Crystal	Case	Functional	Remark	O-H stretching mode frequency (harmonic) [cm-1]	O–H bond length [Å]	Bader charge of H [e]
hydrogen interstitial defect in amorphous In-W-Zn oxide of metal composition In:W:Zn = 3:1:2	q = +1, O–H group with O–In = 2.19, 2.22, 2.44 Å and H···O = 1.76 Å to the next O	r2SCAN meta-GGA	a learned potential made the glass; this method's wavenumbers just missed their lab check	3354	0.984	0.61